formula; system; theory; deformation energy of the surface [eV]; interaction term of the adsorption energy, with adsorbate and surface in their deformed geometries [eV]; E_c^nl contribution to E_ads [eV]; change in vibrational zero-point energy (ZPE) due to adsorption [eV]; highest harmonic vibrational frequency of the adsorbate [cm⁻¹]
single O atom on clean rutile-phase SnO₂(110); coverage 0.78 per nm²; r2SCAN+rVV10; 1.01; -3.26; -0.13; 0.08; 848